[r²SCAN] zinc-blende GaAs, defect pair of As-site N and antisite Ga on the As sublattice, charge -2, Cs symmetry, local vibrational mode: the 3rd highest of 3: harmonic wavenumber = 410 1/cm, vibrational wavenumber in the harmonic approximation using a cell with 64 sites and a single k point = 412 1/cm, harmonic vibrational frequency with the defect's ¹⁴N replaced by ¹⁵N = 397 1/cm
[TASK on r2SCAN+rVV10 geometries] a shorted capacitor of polar (Pca21) Hf0.5Zr0.5O2 (001) on Ti-ended TiN(111) and under W(110), 8 cation planes thick, ordered alloy, rock-salt TiN and bcc W strained to fit the film, abrupt single-domain model, polarization counted from cubic fluorite (remark: not checked against measurements; such voltages were far off in lab checks, mostly with the wrong sign): built-in potential at zero displacement field (top minus bottom electron barrier) = 1.12 V
[HSE06-D3(BJ)//r2SCAN+rVV10] 4H-SiC(0001), with one H on each top Si atom, etch step (*C)Si(OH)3 + H2O(g) + H2O(g) → *CH + H2O(g) + Si(OH)4(g) (H2O breaking the last Si-C back bond, with a second H2O as the proton's relay; once the site has reacted with 2 H2O), 0.98 nm² cell (remark: r2SCAN+rVV10 missed its lab check on barriers; on the hexagonally stacked one of this polytype's two terraces; other bonds change too): activation energy from the adsorbed state = 2.56 eV, barrier height relative to the separated reactants = 1.46 eV, largest forward energy span between any two states of the reaction profile, including desorption = 2.56 eV
[PBE0-D3(BJ) on r2SCAN+rVV10 geometries] amorphous SiBCN containing 8 atomic percent hydrogen (modeled as Si28B24N54C8H10), reaction Si-N + CH3OH → Si-OCH3 + H-N of one molecule with one Si-N bond, at one 1.84 Å bond picked for a low transition state and for a low product, with the attacked Si bonded to 4 N, and the leaving N to 3 Si at angles of 108° and 129° to the bond (remark: the glass is a bond-switching model; this glass's gap and easiest reactions may be those of defects): calculated Eg (Γ point, unreacted cell without the molecule) = 4.30 eV, calculated Γ-point band gap of the supercell in the pre-reaction complex = 4.39 eV, calculated band gap Eg at Γ for the transition structure = 4.35 eV, calculated Eg(Γ) of the product cell = 4.38 eV
[r2SCAN molecular dynamics] fluorinated monoclinic HfO2(-111) surface with 18.3 F atoms per nm², recoil ejection of HfF from the surface, kick along the outward normal to the group HfF as a whole with ligands that it shared with its neighbours, which has 4 Hf-O, 3 Hf-F and 1 F-Hf bonds to the surface and whose Hf lies 2.72 Å below the highest atom, 1.31 nm² cell at 0 K, one trajectory after a recoil of 22.25 eV (remark: may be off, as the trajectory didn't conserve energy well): increase in potential energy at t = 96.21 fs = 8.19 eV, increase in potential energy at t = 115.67 fs = 11.02 eV, increase in potential energy at t = 138.61 fs = 11.07 eV, increase in potential energy at t = 165.76 fs = 12.56 eV, increase in potential energy at t = 195.29 fs = 13.34 eV, increase in potential energy at t = 220.39 fs = 13.23 eV
[r2SCAN+rVV10] one P atom on free-standing pristine monolayer 1H-WS2 (remark: the atom probably desorbs more easily than it passes): zero-point correction to the barrier for crossing the sheet from where the species lands = 0.04 eV
[HISS] monoclinic ZrO2 (P21/c), Tc on Zr's site, net spin 2 μB at charge -3 and 1 μB at charge -4, in a metastable form at charge -4 (remark: one charge is never the lowest (negative U); the spin is unsure; one charge would lose its carrier to a band): offset ΔQ of the potential energy curve minima for charge states -3 and -4 = 3.77 amu^½ Å, largest atom displacement on changing charge state, -3/-4 = 0.27 Å
[HSE06] inverse spinel Zn2SnO4 (No. 91), interstitial F, with the pure elements as reservoirs (remark: a lower state may be missing; the guest may have taken a host atom's site; not checked against measurements): formation energy (EF = Eg/2) = 0.34 eV, lowest-formation-energy charge state at midgap = 1 e, formation energy at the VBM for charge state +2 = -2.33 eV, formation energy at the VBM for charge state +1 = -1.32 eV
[r2SCAN+rVV10] α-cristobalite SiO2(101) with 4.9 single silanols per nm², reaction O-Ti(C5Me5)(OMe)2* + O3 → O-Ti(OMe)2(C5Me5O3)* (oxidant's insertion; following O-H* + Ti(C5Me5)(OMe)3 → O-Ti(C5Me5)(OMe)2* + MeOH; the grafted Ti is bonded to one O of the surface), 1.63 nm² cell (remark: not checked against measurements; one determinant describes ozone poorly): activation energy from the adsorbed state = 0.34 eV, transition state energy with respect to the isolated reactants = -0.09 eV, reverse activation energy = 0.88 eV
[RPBE on r2SCAN geometries] cubic NiAl (No. 221), Al-site Nb (remark: not checked against measurements): solution energy of Nb relative to bulk Nb and bulk Al = 1.39 eV
[r²SCAN] Mg at the Σ11 (332)[1-10] symmetric tilt grain boundary in fcc Cu, one solute atom per 1.20 nm² (remark: not checked against measurements): solute energy at the fracture surface, left in place after cleavage, relative to substitutional solution in bulk Cu (negative = segregates) = -0.70 eV
[optB88-vdW//rev-vdW-DF2] HCHO adsorbed on Ru(0001) precovered with 3.1 Me-amd per nm², 1.59 nm² cell, Me-amd: N,N'-dimethylacetamidinate (remark: the same calculation in rev-vdW-DF2 missed its lab check on clean surfaces): adsorbate binding energy (negative = attractive) = -1.11 eV
[RPBE//rev-vdW-DF2] surface reaction Ta(HI)(NH)I4* → Ta(NH)I4* + HI* on the N termination of ε-phase TaN(10-11) (remark: further bonds break past the saddle): forward activation barrier from the adsorbed reactant = 0.03 eV
[B2GP-PLYP-D3(BJ)//ωB97X-D3(BJ)] gaseous Te(tBu)Cl, name: (tert-butyl)chlorotellurium (remark: not checked against measurements): vertical ionization potential = 8.01 eV, AIE = 7.94 eV, vertical electron affinity (VEA) = 0.31 eV, adiabatic electron affinity = 1.47 eV, E(neutral) − E(anion) at the anion's equilibrium geometry = 2.47 eV
[r2SCAN with semicore states] a-GaZnO (Ga:Zn = 2:1), O atom (bonded to 3 Ga at 1.85 to 1.97 Å) (the higher in coupling of 2 such), defect-free, quenched sample 3 (remark: such values missed their lab check; a learned potential made the glass): ¹⁷O quadrupole coupling constant (C_Q) = 5.36 MHz
[rev-vdW-DF2] OH-terminated α-Al2O3(0001) with 15.3 bridging OH nm⁻², band of the antisymmetric Hf-O stretch of O bonded to two Al and Hf (mixed with the Al-O stretch of O bonded to two Al and Hf; one mode per cell) at the reacting site after the step O-H* + O-Hf(OH)3* → (O)2Hf(OH)2* + H2O (earlier: HfCl4 binds at O-H and loses Cl as HCl, then H2O replaces the grafted group's Cl with OH, releasing HCl (three times)), 1.4 nm² cell (remark: such values missed their lab check in r2SCAN+rVV10; the product may have lower forms; less sure, as it couples to atoms that were held): harmonic wavenumber = 726 1/cm
[r2SCAN+rVV10] N2H4 adsorbed on hydroxylated wurtzite ZnO(0001), with 5.6 bridging OH per nm², coverage 0.92 per nm², intact (remark: not checked against measurements; the slab has an unscreened polarization field; a bond of the surface opens): electronic adsorption energy ΔE_ads, exothermic negative = -1.68 eV
[binary-encounter-Bethe (BEB) theory on G0W0 levels//ωB97X-D3(BJ)] gaseous TeBr(NH2), name: amidobromotellurium (remark: not checked against measurements): total EI cross section (10 eV) = 0.516 Å², total EI cross section (12 eV) = 1.58 Å², total EI cross section (15 eV) = 3.74 Å², total EI cross section (20 eV) = 6.72 Å², total EI cross section (30 eV) = 10.3 Å², total EI cross section (50 eV) = 12.6 Å²
[DLPNO-CCSD(T)/CBS//B3LYP-D4 plus ωB97M-V/SMD solvation with no outer waters] the aqueous equilibrium [Pt(SO4)(H2O)3] + SO4²⁻ ⇌ [Pt(SO4)2(H2O)2]²⁻ + H2O, ligand, in any protonation state: sulfate (remark: the same calculation in ωB97M-V/SMD missed its lab check; the method's mean absolute error on like measurements is 9.5 log units): log10 of the stability constant at 25 °C = 11.3
[rev-vdW-DF2] SiCl3 adsorbed on Si-terminated NiSi2(111) precovered with 7.8 O per nm², 1.15 nm² cell (remark: the surface itself rearranges; the layer rearranges into a lower form than its reference; the layer has a lower arrangement that the search missed; the search may have missed a lower arrangement of the layer; may include a further rebuilding of the surface): shortest Si–Ni bond length between adsorbate and surface = 2.33 Å, nearest-neighbour distance from adsorbate Si to surface Si = 2.88 Å, maximum Cl-Si bond length within the adsorbate = 2.09 Å
[rev-vdW-DF2] unmodified silver (111), ordered monolayer of the amine C18H39N (R-NH2 → RNH2*, R = octadecyl), 3.97 molecules per nm², 2 per cell (remark: not checked against measurements; not every molecule is bonded to the surface): reaction energy per molecule relative to the uncoated surface and gas-phase molecules (negative = favorable) = -1.91 eV, monolayer formation energy per unit area from the uncoated surface and the gas (negative if favourable) = -7.6 eV/nm²
[r2SCAN-D4/SMD//B3LYP-D4] strained SiO2 cluster model SiF2O(SiH2O) (ring), Si-O bond of SiF2-O, aqueous cleavage by HF with H3O⁺, 3 further explicit waters, etchant at 1 mol/L, its parts already together, associative path (remark: this method missed its lab check): ΔG(separated reactants → reactant complex) at 25 °C = 32.2 kJ mol⁻¹, Gibbs free energy change for forming the intermediate adduct from the separated reactants at 25 °C = -41.9 kJ mol⁻¹, ΔGPC relative to isolated reactants (T = 25 °C) = -100.9 kJ mol⁻¹
[HSE06] zinc-blende CdTe (No. 216), defect pair of interstitial H and a vacant Te site, in its lowest form at each charge (remark: not checked against measurements): lowest principal elastic dipole moment at charge +1 and EF = Ev (positive sign: defect expands the lattice) = -4.2 eV, median eigenvalue of Pij for q = +1 and EF = Ev (positive = lattice expansion) = 1.9 eV, highest principal component of the elastic dipole tensor, P_max (charge state +1, Fermi level at the valence band maximum, positive for expansion of the host) = 2.6 eV
[PBE0-D3(BJ)/SMD//B3LYP-D4] the aqueous cleavage of the Ga-Sb bond of GaCl2(H2O)-SbH2 (a cluster model of GaSb) by HCl, 3 further explicit waters, etchant at 1 mol/L, its parts already together, a path on which the metal first binds the new group (remark: this method missed its lab check; the vibrations don't confirm a saddle; includes the metal's uptake of water; the metal may hold too few waters): G(TS3, Ga-Sb breaking) − ΣG(isolated reactants) at 25 °C = 48.4 kJ mol⁻¹
[PBE0-D3(BJ) on r2SCAN+rVV10 geometries] amorphous SiOCN containing 11 atomic percent hydrogen (modeled as Si40O40N18C10H14), reaction Si-O + HCl → Si-Cl + H-O of one molecule with one Si-O bond, at one 1.62 Å bond picked as typical, with the attacked Si bonded to 3 O and 1 N, and the leaving O to 2 Si at an angle of 120° to the bond (remark: the glass is a bond-switching model; the attacked bond doesn't fully break): calculated Eg(Γ) of the product cell = 6.53 eV
[PBE0-D4//rev-vdW-DF2] sublimation 1/2 Ga2(C5H9O2)2(C4H9)4(s) → GaC13H27O2(g) (C5H9O2 has SMILES [O-]CC1CCCO1, C4H9 has SMILES [CH2-]C(C)C), molecular crystal, space group P-1, 1 formula unit per primitive cell, hypothetical packing copied from the Al analogue (remark: the same calculation in rev-vdW-DF2 missed its lab check on differences between like compounds): sublimation energy excluding zero-point and thermal contributions = 143.8 kJ mol⁻¹, heat of sublimation at 298 K = 139.5 kJ mol⁻¹
[r2SCAN on HSE06 geometries] rock-salt MgO, Mg-site Ni, charge +1, spin 1/2, about D4h symmetry, nucleus: O with 1 Ni at 1.95 Å and 5 Mg at 2.11 to 2.31 Å, 1.95 Å from the atom with the most spin, mean of 4 alike: ¹⁷O NQCC = -5.67 MHz, atomic spin population (Voronoi partitioning) = -0.022 electrons
[rev-vdW-DF2] half a monolayer of O in threefold-hollow sites on W(110), 2×1, band of the Si-O stretch of O bonded to Si and three W (mixed with the symmetric W-O stretch of O bonded to Si and three W; one mode per cell) at the reacting site after the step SiMe3(NMe2) → SiMe3* + NMe2*, 1.1 nm² cell (remark: not checked against measurements; the product may have lower forms): per-cell infrared absorption intensity for light polarized normal to the surface = 84 km/mol
[r2SCAN on HSE06 geometries] tetragonal ZrSiO4 (No. 141), Si-site P, charge -2, spin 1/2, about C1 symmetry, nucleus: Zr with 8 O at 2.10 to 2.34 Å, 3.1 Å from the atom with the most spin (remark: this charge is never the stable one): ⁹¹Zr quadrupole coupling constant CQ = 33.4 MHz, atomic spin population (Voronoi partitioning) = 0.043 electrons
[r²SCAN] intergranular diffusion of W along the Σ9 (221)[1-10] symmetric tilt boundary in fcc Rh (remark: this method missed its lab check): ΔE_seg (reference: most stable solute site in bulk Rh, negative = segregation favored) = -0.17 eV
[r²SCAN] tetragonal SnO2 (No. 136), rutile-type structure, in tension along [100], other stresses relaxed (remark: past the first instability in r2SCAN): true stress at 25% elongation = 26.4 GPa, true stress at 27.5% elongation = 26.7 GPa, true stress at 30% elongation = 26.6 GPa, true stress at 32.5% elongation = 26.3 GPa, true stress at 35% elongation = 25.4 GPa
[r2SCAN on r2SCAN+rVV10 geometries] bare (0001) face of beta-Si3N4, intact adsorbed SiMe3(NHSiMe3), coverage 0.67 per nm² (remark: the surface is metastable, as it has a lower form; at best metastable, as a reacted form is lower): vacuum-level shift upon adsorption (vs. the adsorbate-free surface) = -1.31 eV